r2SCAN gives a (110)-oriented Pb2ZrO6 surface (#136) an IP of 7.38 eV.
r2SCAN gives CsTi24O6N21 (C2/m) a crystal density of 4.88 g/cm^3, an energy above the convex hull of competing phases of 60 meV atom⁻¹, a cohesive energy E_c of 6.55 eV/atom and a total density of states (TDOS) at E_F of 0.31 per eV per atom.